[r²SCAN+rVV10] F-43m BN(110) on P-43n Ag3PO4(110): work of separation per unit area = 1.11 J/m², minimum distance across the interface d_min = 1.48 angstrom, dipole-induced potential shift at the interface = 0.34 eV
[r²SCAN+rVV10] interface between Pd(001) and ZnGa2O4(001): interfacial separation = 1.54 angstrom
[r²SCAN+rVV10] film of PdSe(100) [P42/mbc] on ZnAs(001) [Pbca]: work of separation per unit area = 1.41 J/m², minimum distance across the interface d_min = 2.44 angstrom, dipole-induced potential shift at the interface = 0.65 eV
[r²SCAN+rVV10] interface between V(110) and KTaO3(110) (remark: the interface didn't stay intact): interfacial separation = 1.09 angstrom
[r²SCAN+rVV10 with HSE06 band edges] Zr3AlN(010) [Cmcm] deposited on GaGeTe(0001) [R-3m] (remark: this method failed a lab check: a barrier's change between two metals on one substrate): n-type Schottky barrier height = 0.79 eV, p-type Schottky barrier height = 0.02 eV
[r2SCAN] C_Si substitutional defect at the interface between Ag(111) and Si(111), 1.95×10¹⁴ per cm² (remark: an idealized interface; this method failed its lab check): n-type SBH = 0.58 eV, valence-band Schottky barrier = 0.20 eV
[r²SCAN+rVV10] Au(111) on PbWO4(101) (scheelite structure) (remark: this method failed a lab check: a work of adhesion's change between two substrates): interface separation energy = 0.53 J/m², Wad (capped at 2γ_metal) = 0.53 J/m², contact angle = 125 degrees
[r²SCAN+rVV10] film of PbZrO3(001) [Pbam] on ZnGa2O4(100) [Fd-3m]: work of separation per unit area = 1.87 J/m², minimum distance across the interface d_min = 1.88 angstrom, dipole-induced potential shift at the interface = -1.57 eV
[r2SCAN] Ga2AsP(001) with a LaZn5 overlayer: specific interfacial energy = 0.16 J/m²
[r2SCAN] Al incorporated on Ga or In sites at the In0.5Ga0.5P/GaAs(001) heterojunction interface, 0.78×10¹⁴ per cm²: dopant energy at the interface relative to that in bulk GaAs = -0.10 eV, dopant energy at the interface relative to that in bulk In0.5Ga0.5P = 0.07 eV, change in the band offsets of In0.5Ga0.5P relative to GaAs = -0.01 eV
[r²SCAN with HSE06 band edges] largely disordered HfLa on amorphous ZrO2 with 4.5 O/nm² between them (remark: a learned potential made the glass; doubtful): p-type Schottky barrier height = 4.38 eV
[r2SCAN] 4H-SiC(0001) with a W overlayer: specific interfacial energy = 2.53 J/m²